Calculated properties

Co4KO8 in #87, double counting: following, kelvin: 600
functional: PBEsol+DMFT at 600 K, paramagnetic
paramagnet's gap by DMFT: 0.0 eV
mass enhancement by DMFT: 1.9
electronic heat capacity coefficient γ by DMFT, per formula unit: 98.9 mJ/(mol K²)
paramagnet's largest lasting local moment along one axis by DMFT: 0.5 μB
largest instantaneous local moment along one axis by DMFT: 1.46 μB